compound	symmetry	case	method	remark	result
tungsten molybdenum rhenium selenide (WMo2ReSe8)	P-6m2	biaxial ε∥ = +2%, (0001) plane	PBE+D3(BJ)	doubtful: the average over energy may be far from the value at the Fermi level itself, and can even change the other way	density of states within about 0.4 eV of the Fermi level 0.265 states/eV per atom
In4P2NSb	R3m	biaxial ε∥ = +0.5%, (0001) plane	PET-OMat-S (machine-learned potential)	-	volume 26.0 Å³/atom
lanthanum aluminum gallium oxide (LaAlGa2O6)	R3	-	DFT-LDA	-	mean electron effective mass 0.33 m_e
Ga4P3As	I-42m	-	DFT-LDA	-	volume 20.3 Å³/atom